Q: What does RPBE give for the Si vacancy on Sc/Si-terminated CrB-type ScSi(001) (ideal cut) (remark: the same calculation in r2SCAN missed its lab check on pure metals' adatoms)?
A: The migration energy barrier in the [100] direction is 1.32 eV, the Q$_{∥}$ (E$_{f}$ + E$_{m}$) for diffusion parallel to [100], stoichiometric crystal at 300 °C is 2.07 eV, the migration barrier across [100] is 1.94 eV and the E$_{f}$ + E$_{m}$, diffusion ⊥ [100], stoichiometric, 300 °C is 2.69 eV.

Q: What does r²SCAN+rVV10 give for Ru(0001) under 3% of biaxial compression?
A: The workfunction is 5.30 eV.

Q: What does HSE06 on r²SCAN+rVV10 geometries give for polar orthorhombic (Pca21) ZrO2 with Pb on 9.38% of the cation sites and compensating vacancies on 4.69% of the O sites (stress-free, one quasi-random Zr29Pb3O61 cell, lowest unconstrained path found for polarization reversal in 32 formula units)?
A: The theoretical VBM–CBM gap (at the transition state) is 3.90 eV.

Task: estimate the HSE06-D3(BJ)//r²SCAN+rVV10 result for the reaction Zr(NMe2)4 → Zr(NMe2)3* + NMe2* (Zr(NMe2)4 = tetrakis(dimethylamido)zirconium) at a full inhibitor layer of acetic acid (bound by AcOH + OH* → C2H3O2* + H2O; 4.5 per nm²), less one molecule per cell, on hydroxylated monoclinic ZrO2(-111), with 4.5 bridging OH per nm² (1.33 nm² cell) (remark: not checked against measurements; from a constrained structure, not a true saddle).
Answer: E$_{TS}$ relative to the separated reactants -0.17 eV, barrier height measured from the adsorbed state 0.96 eV and increase in TS energy caused by the inhibitor, relative to the uninhibited surface, each at its best site 1.78 eV

Q: What does rev-vdW-DF2 give for the reaction cyclo[CCHCH(O)CHCHCH]* → cyclo[CCH(O)CHCCHCH]* + H* on W(110) (remark: this method missed its lab check)?
A: The E$_{a}$ from the adsorbed reactant is 1.11 eV.

Task: estimate the PBEsol on r²SCAN geometries result for Al_i in amorphous Ru$_{50}$Ta$_{50}$ (atom relaxed after insertion at the largest voids, unweighted mean over sites) (remark: not checked against measurements; a learned potential made the glass).
Answer: formation energy with μ_Al = E(bulk Al) -0.34 eV and solution energy at the easiest hop's saddle against bulk Al 0.99 eV

Task: estimate the r²SCAN + a Boltzmann size-effect model result for rock-salt LuS (Fm-3m) ((111) top surface, current along [10-1], single crystal with fully diffuse surfaces) (remark: not checked against measurements; its bulk resistivity comes from a calculation that missed its lab check; the phonons aren't converged).
Answer: film resistivity ρ at t = 5 nm, T = 295 K 36.9 μΩ cm, film resistivity ρ at t = 10 nm, T = 295 K 31.1 μΩ cm and film resistivity ρ at t = 20 nm, T = 295 K 28.5 μΩ cm

Task: estimate the ωB97M-V//ωB97X-D3(BJ) result for the gas-phase dissociative electron attachment e⁻ + Ir(acac)(CO)2 → Ir(CO)2 + acac⁻ (acac: acetylacetonato) (remark: not checked against measurements).
Answer: thermochemical threshold at 0 K 1.65 eV

Q: What does rev-vdW-DF2//r²SCAN+rVV10 give for the etch step (*Si)(*SiH)SiF2 + H2O(g) → (*SiH)SiF2(OH) + *SiH (H2O breaking the Si-Si back bond; once the site has reacted with 1 HF) on Si(110), with one H on each top Si atom (1.25 nm² cell) (remark: not checked against measurements)?
A: The binding energy of the reactant to the surface (negative if bound) is -0.22 eV and the relative energy of the product (separated reactants = 0) is -1.45 eV.

Q: What does LC-ωPBE-D3(BJ)/SMD//B3LYP-D4 give for NH$_{2}$O⁻-mediated Si–O bond scission in the SiO$_{2}$ model cluster Si(OH)$_{3}$-OSiH$_{3}$ in water (microsolvated by 3 extra waters, 1 mol/L etchant, associative route) (remark: this method missed its lab check; the change with temperature is unreliable)?
A: The log₁₀(k$_{TST}$/s⁻¹) per bond (80 °C, [etchant] = 1 M) is 3.4.

Task: estimate the rev-vdW-DF2 with spin-orbit coupling result for a bilayer of H-WSTe (Te-W-S from the bottom) on MoSe2 in AbA BcB stacking (bottom-up stacking notation, uppercase anions, strained into a commensurate 1×1 cell) (remark: not checked against measurements).
Answer: VBM energy at 0.06 of the way from Γ to K, with the vacuum level above the slab set to zero -5.950 eV, fraction of the VBM state localized on layer 1 from the bottom 2 %, fraction of the VBM state localized on layer 2 from the bottom 98 %, vacuum-aligned CBM at K (top-side vacuum reference) -5.401 eV, CBM weight on layer 1 from the bottom 100 % and CBM weight on layer 2 from the bottom 0.00 %

Task: estimate the a collision-limit estimate on r²SCAN-D4//PBE0-D3(BJ) with Lindemann falloff result for the gas-phase reaction Rh(CH2CHCH2)3 → Rh(CH2CHCH2)2 + CH2CHCH2 (remark: not checked against measurements).
Answer: upper bound on the rate constant as log10(k/s⁻¹), 300 °C, 100 Pa N$_{2}$ 1.0